Task: estimate the r²SCAN result for W5Si3 (I4/mcm).
Answer: adsorption energy of O by r2SCAN -1.58 eV, adsorption energy of C by r2SCAN 0.99 eV and adsorption energy of C less that of O by r2SCAN 2.57 eV

Q: What does r²SCAN give for KTa2Te4(100) (C2/m)?
A: The adsorption energy of O by r2SCAN is 1.331 eV.

Q: What does r²SCAN give for Al2Ti5N3(01-12) (R-3m)?
A: The adsorption energy of O by r2SCAN is -2.863 eV.

Task: estimate the r²SCAN result for rocksalt ZrC(100).
Answer: adsorption energy of O by r2SCAN -0.30 eV, adsorption energy of N by r2SCAN -0.46 eV and adsorption energy of N less that of O by r2SCAN -0.153 eV

Q: What does r²SCAN give for the (10-14) surface of ScTaC2 (R-3m) (slab: large)?
A: The adsorption energy of O by r2SCAN is -0.416 eV.

Task: estimate the r²SCAN result for Ti2MoIn(110) (P4/mmm) (slab: large).
Answer: adsorption energy of O by r2SCAN -3.106 eV

Task: estimate the r²SCAN result for TaSiAs(100) (P4/nmm) (slab: large).
Answer: adsorption energy of O by r2SCAN -1.76 eV, adsorption energy of F by r2SCAN -2.10 eV and adsorption energy of O less that of F by r2SCAN 0.34 eV

Task: estimate the r²SCAN result for the (111) surface of Co (Fm-3m) (slab: large).
Answer: adsorption energy of O by r2SCAN -0.302 eV

Task: estimate the r²SCAN result for the (11-23) surface of NiAs-type MnSb (P63/mmc).
Answer: adsorption energy of O by r2SCAN 0.06 eV, adsorption energy of C by r2SCAN 3.49 eV and adsorption energy of C less that of O by r2SCAN 3.42 eV

Q: What does r²SCAN give for HoAgBi2(112) (P4/nmm) (slab: large)?
A: The adsorption energy of O by r2SCAN is -0.79 eV.

Q: What does r²SCAN give for TaGe(110) (P213)?
A: The adsorption energy of O by r2SCAN is -1.99 eV.

Task: estimate the r²SCAN result for the (001) surface of inverse trirutile Cr2WO6 (P42/mnm).
Answer: adsorption energy of O by r2SCAN 0.88 eV, adsorption energy of OH by r2SCAN -0.23 eV and adsorption energy of O less that of OH by r2SCAN 1.10 eV

Task: estimate the r²SCAN result for LuFe4Ge2(110) (Pnnm).
Answer: adsorption energy of O by r2SCAN -1.92 eV

Task: estimate the r²SCAN result for RuIr2Si2(0001) (P-3m1).
Answer: adsorption energy of O by r2SCAN 0.22 eV, adsorption energy of CO by r2SCAN -2.03 eV and adsorption energy of O less that of CO by r2SCAN 2.252 eV

Task: estimate the r²SCAN result for LaScIr(001) (P4/nmm).
Answer: adsorption energy of O by r2SCAN -2.02 eV, adsorption energy of N by r2SCAN -1.73 eV and adsorption energy of N less that of O by r2SCAN 0.288 eV

Q: What does r²SCAN give for the (221) surface of Mo2OsB2 (Pnnm)?
A: The adsorption energy of O by r2SCAN is -1.13 eV, the adsorption energy of N by r2SCAN is -1.33 eV and the adsorption energy of N less that of O by r2SCAN is -0.204 eV.

Task: estimate the r²SCAN result for the (111) surface of Cr23C6-type Fe23B6 (Fm-3m).
Answer: adsorption energy of O by r2SCAN -1.19 eV, adsorption energy of N by r2SCAN -1.25 eV and adsorption energy of N less that of O by r2SCAN -0.058 eV

Task: estimate the r²SCAN result for the (10-10) surface of Nb2CAs MAX phase (P63/mmc) (slab: large).
Answer: adsorption energy of O by r2SCAN -0.83 eV

Q: What does r²SCAN give for Zr3TlC2(0001) (P63/mmc)?
A: The adsorption energy of O by r2SCAN is -3.47 eV.

Q: What does r²SCAN give for Fe6Ga2B(10-10) (P-62m)?
A: The adsorption energy of O by r2SCAN is -0.76 eV, the adsorption energy of N by r2SCAN is -0.52 eV and the adsorption energy of N less that of O by r2SCAN is 0.241 eV.

Q: What does r²SCAN give for the (10-10) surface of Zr4GaC3 (P63/mmc) (slab: large)?
A: The adsorption energy of O by r2SCAN is -2.388 eV.

Q: What does r²SCAN give for Mn(110) (I-43m)?
A: The adsorption energy of O by r2SCAN is -1.91 eV, the adsorption energy of C by r2SCAN is 1.26 eV and the adsorption energy of C less that of O by r2SCAN is 3.18 eV.

Q: What does r²SCAN give for Cu3BeS4(102) (I-42m) (slab: large)?
A: The adsorption energy of O by r2SCAN is 0.84 eV.

Task: estimate the r²SCAN result for Pd5Se4(10-2) (P21/c).
Answer: adsorption energy of O by r2SCAN 1.66 eV, adsorption energy of OH by r2SCAN 0.79 eV and adsorption energy of O less that of OH by r2SCAN 0.86 eV

Task: estimate the r²SCAN result for LiMgAg3 (P21/m) (remark: −0.77 eV on another face).
Answer: adsorption energy of O by r2SCAN -1.654 eV

Q: What does r²SCAN give for HfTa2N(001) (P4/nmm)?
A: The adsorption energy of O by r2SCAN is -0.963 eV.

Q: What does r²SCAN give for Y3Rh7As4(112) (C2/m)?
A: The adsorption energy of O by r2SCAN is -0.91 eV, the adsorption energy of C by r2SCAN is 1.16 eV and the adsorption energy of C less that of O by r2SCAN is 2.07 eV.

Task: estimate the r²SCAN result for TiTaN(01-11) (P3m1).
Answer: adsorption energy of O by r2SCAN -3.536 eV

Task: estimate the r²SCAN result for MnFeGa2(111) (P4/mmm).
Answer: adsorption energy of O by r2SCAN -0.299 eV

Q: What does r²SCAN give for ZrGaGe(100) (Cmcm) (slab: large)?
A: The adsorption energy of O by r2SCAN is -3.30 eV.

Task: estimate the r²SCAN result for Fe13Co3(110) (P4/mmm).
Answer: adsorption energy of O by r2SCAN -1.18 eV

Q: What does r²SCAN give for the (112) surface of Rh3Pt (I4/mmm)?
A: The adsorption energy of O by r2SCAN is 0.25 eV, the adsorption energy of CO by r2SCAN is -2.11 eV and the adsorption energy of O less that of CO by r2SCAN is 2.352 eV.